DFT results

Crystal	System	Theory	Calculated bandgap energy [eV]
L11 NiCu	(11-20)-oriented surface, 7.4 Å thick layer	DFT (r2SCAN)	0.00